- sapphire (aluminum(III) oxide), complex formed by a Ca-for-Al substitution and a Ca-for-Al substitution, charge -1, spin 1/2, about C1 symmetry, nucleus: Al with 6 O at 1.85 to 1.98 Å, 2.76 Å from the atom with the most spin: r²SCAN on HSE06 geometries (remark: the isotropic part lacks core polarization) isotropic hyperfine parameter a for ²⁷Al -11.3 MHz, ²⁷Al dipolar hyperfine coupling b (A∥ = a_iso + 2b) 0.65 MHz
- wurtzite aluminium nitride, complex formed by a Ga-for-Al substitution and a vacancy on the Al sublattice, charge 0, spin 3/2, about Cs symmetry, nucleus: Al with 4 N at 1.86 to 1.89 Å, 3.76 Å from the atom with the most spin, mean of 2 alike: r²SCAN on HSE06 geometries (remark: the isotropic part lacks core polarization) isotropic hyperfine parameter a for ²⁷Al -8.35 MHz, ²⁷Al dipolar hyperfine coupling b (A∥ = a_iso + 2b) 0.38 MHz